Simulation summary

[DFT (PBEsol)] MgNbGa2 (P4/mmm, #123), on the lattice of MgZrGa2: electronic DOS in a window of about ±0.2 eV centered on the Fermi energy = 0.585 states/eV per atom, avg. Fermi velocity vF = 5.090 10⁵ m/s
[DFT (PBEsol)] ZnMg3S3Se (R3m, #160), +1.5% biaxial strain in the (11-20) plane, other dimensions held: static k value = 7.9